r2SCAN+rVV10 predicts that monoclinic CsInPuSe3 (No. 11) has an average QTAIM charge of Cs of 0.80 e, an average QTAIM charge of In of 0.63 e, an average QTAIM charge of Pu of 1.76 e and an average QTAIM charge of Se of -1.07 e.